amorphous SiO2 with 4.1 OH per nm², etch step (*O)2SiF2 + H2O(g) → (*O)SiF2(OH) + *OH (H2O breaking the Si-O back bond; once the site has reacted with 1 HF), at a site where one Si atom starts bonded to F at 1.57, F at 1.58, O at 1.59, O at 1.61 Å, 1.45 nm² cell
functional: r2SCAN+rVV10
remark: one patch of a glass that a learned potential made; one site of one small amorphous model; the surface is metastable, as it has a lower form
zero-point vibrational energy correction to the barrier from the adsorbed state: -0.11 eV
ZPE correction to ETS (referenced to separated reactants): -0.01 eV
ΔZPE_ads (before reaction): 0.1 eV
zero-point energy correction to the reaction energy, from separated reactants to product: 0.08 eV

a-InGaZnO4 at a low density of 4.75 g/cm³, Zn atom (bonded to 4 O at 1.87 to 2.14 Å), defect-free quenched configuration #4
functional: r2SCAN with semicore states
remark: such values missed their lab check; a learned potential made the glass
⁶⁷Zn C_Q: 36.1 MHz

Si(100)-2×1 saturated with one OH and one H per dimer (OH groups aligned on one side of the row), band of the N-C stretch of CH3 bonded to N (mixed with the C-C stretch of CH3 bonded to C; the lower in wavenumber of 2 such; 3 modes per cell) at the reacting site after the step O-H* + Hf(NEtMe)4 → O-Hf(NEtMe)3* + HNEtMe, in-plane cell area of 1.2 nm²
functional: r2SCAN+rVV10
remark: the product may have lower forms
harmonic wavenumber of the lowest mode in the band: 995 cm⁻¹
upper end of the band's harmonic frequency range: 1034 cm⁻¹
harmonic vibrational frequency for an electric field normal to the surface: 1013 cm⁻¹
harmonic wavenumber for an electric field parallel to the surface: 1007 cm⁻¹

Mo(CH2CHCH2)Cp(CO)2 adsorbed on Mo(321)
functional: rev-vdW-DF2
remark: some starts fell apart, so it may be short-lived
nearest-neighbour distance from adsorbate Mo to surface Mo: 2.59 Å
shortest adsorbate-to-substrate C–Mo bond distance: 2.10 Å
shortest adsorbate-to-substrate H–Mo bond distance: 1.95 Å
shortest adsorbate-to-substrate O–Mo bond distance: 2.08 Å
max. C-H bond length (adsorbate): 1.20 Å
max. Mo-C bond length (adsorbate): 2.57 Å

Ru in P63/mmc, cleavage through a sheet of Cu on Ru sites in the (0001) plane, 3.95 Cu per nm² or 1 per 4 primitive cells of the plane, neutral cell, cut between atomic planes 2.13 Å apart, with Cu on the relaxed surface after cleaving
functional: DFT-r2SCAN
Cu Bader charge: 0.03 e
shortest Cu-Ru interatomic distance: 2.657 Å
z(Cu) − z(topmost host atom): 0.11 Å

hydroxylated m-HfO2(-111) with 2.3 terminal and 2.3 bridging OH groups per nm², band of the Hf-O stretch of OH bonded to Hf (mixed with the motion of the slab's own bonds; torsion of OH bonded to Hf; one mode per cell) at the reacting site before the step O-H* + HfCl4 → O-HfCl3* + HCl, in-plane cell area of 1.3 nm²
functional: r2SCAN+rVV10
mean bond length ⟨r⟩ of the stretching bonds: 2.037 Å
Cartesian IFC between the bonded atoms in the bond direction: 12.6 eV/Å²

lanthanum- and titanium-doped Pca2_1 ZrO2 with the two dopants on 6.25% and 3.12% of the cation sites respectively and 1.56% of the O sites vacant for charge compensation, zero stress, single Zr29La2TiO63 SQS, single domain, axis 1 ∥ long axis, axis 3 ∥ P (fluorite reference)
functional: r2SCAN+rVV10
remark: not checked against measurements
second-order elastic constant C44: 79 GPa
second-order elastic constant C55: 70 GPa
second-order elastic constant C66: 103 GPa

non-crystalline Al2O3 with 7.2 surface OH groups per square nanometer, reaction O-H* + HfCl4 → O-HfCl3* + HCl at a full inhibitor layer of ethanol (bound by EtOH + OH* → C2H5O* + H2O; 5.4 per nm²), less one molecule per cell,, A = 1.11 nm² per cell
functional: r2SCAN+rVV10
remark: one patch of a glass that a learned potential made; the slab has a lower form
d(H–Cl) of the reacting pair at the TS: 1.33 Å
d(Hf–O) of the reacting pair at the TS: 2.07 Å
d(O–H) of the reacting pair at the TS: 1.77 Å
d(Hf–Cl) of the reacting pair at the TS: 2.85 Å